[r²SCAN] GdCdTiSbO7 [Imma]: maximum local spin magnetic moment μ_spin within a sphere = 6.84 μB, average spin splitting in the highest 1 eV of occupied states = 0.019 eV, avg. spin splitting (CBM to CBM + 1 eV) = 0.006 eV, stabilization energy of the best altermagnetic state over the best competing magnetic state = 0.0 meV per magnetic atom
[r²SCAN] tetragonal AlTiV2 [P4/mmm]: maximum local spin magnetic moment μ_spin within a sphere = 1.44 μB, average spin splitting in the highest 1 eV of occupied states = 0.253 eV, avg. spin splitting (CBM to CBM + 1 eV) = 0.26 eV, largest transport spin polarization = 10 %
[r²SCAN] orthorhombic Cl2Cs2F4Ru [Fmmm]: maximum local spin magnetic moment μ_spin within a sphere = 1.15 μB
[r²SCAN] orthorhombic B4Co5Hf2 [Fmmm]: maximum local spin magnetic moment μ_spin within a sphere = 0.57 μB
[r2SCAN+U] triclinic Fe4MgO16P4 [P-1]: maximum local spin magnetic moment μ_spin within a sphere = 3.87 μB
[r²SCAN] tetragonal Cu4NiPd4 [I4/mmm]: maximum local spin magnetic moment μ_spin within a sphere = 0.94 μB
[r2SCAN+U] monoclinic Cs4FeO5Rb2Zn [Cm]: maximum local spin magnetic moment μ_spin within a sphere = 3.23 μB
[r²SCAN] tetragonal Cu2Fe2O5S2Sr3 [I4/mmm]: maximum local spin magnetic moment μ_spin within a sphere = 3.58 μB
[r²SCAN] Mn3Pt12Sb [P4/mmm]: maximum local spin magnetic moment μ_spin within a sphere = 4.12 μB
[r2SCAN+U] cubic CrF3 [Pm-3m]: maximum local spin magnetic moment μ_spin within a sphere = 2.39 μB; vs experimental value: CrF3 (R-3c): ordered moment 3 μB (for Cr, 4.2 K)
[r²SCAN] monoclinic La5O12Rh2 [C2/m]: maximum local spin magnetic moment μ_spin within a sphere = 0.68 μB
[r²SCAN] monoclinic CeP5 [P21/m]: maximum local spin magnetic moment μ_spin within a sphere = 0.95 μB
[r2SCAN+rVV10] cubic Au3MnTe4 [P-43m]: maximum local spin magnetic moment μ_spin within a sphere = 4.30 μB
[r²SCAN] orthorhombic AlCo2ScY [Imm2]: maximum local spin magnetic moment μ_spin within a sphere = 1.10 μB
[r²SCAN] MnNi2Pt6 [C2/m]: maximum local spin magnetic moment μ_spin within a sphere = 3.93 μB
[r²SCAN] orthorhombic CrH2Li3O2 [Cmmm]: maximum local spin magnetic moment μ_spin within a sphere = 2.15 μB
[r²SCAN] orthorhombic Co5Ge4Y2 [Fmmm]: maximum local spin magnetic moment μ_spin within a sphere = 1.54 μB
[r²SCAN] tetragonal AgCo2La5 [I4/mcm]: maximum local spin magnetic moment μ_spin within a sphere = 1.07 μB, stabilization energy of the best altermagnetic state over the best competing magnetic state = -42 meV per magnetic atom
[r²SCAN] V6ZnAl5 [Immm]: maximum local spin magnetic moment μ_spin within a sphere = 1.76 μB
[r2SCAN+U] trigonal Al2F9Mo [P-3m1]: maximum local spin magnetic moment μ_spin within a sphere = 1.75 μB
[r²SCAN] orthorhombic STeU [Pnma]: maximum local spin magnetic moment μ_spin within a sphere = 1.99 μB, stabilization energy of the best altermagnetic state over the best competing magnetic state = -8.0 meV per magnetic atom
[r²SCAN] tetragonal Ir2MnZr3 [P4/mmm]: maximum local spin magnetic moment μ_spin within a sphere = 3.56 μB
[r2SCAN+U] orthorhombic CrO4Sb [Cmmm]: maximum local spin magnetic moment μ_spin within a sphere = 2.44 μB
[r²SCAN] tetragonal Ba2CaCu2O8Tl2 [I4/mmm]: maximum local spin magnetic moment μ_spin within a sphere = 0.44 μB